DFT results

According to PBEsol, randomly placed Mg atoms on W sites in W in Im-3m (6.0 per 100 lattice sites) has a g(EF), electronic density of states per atom at the Fermi level of 0.45 states/(eV atom).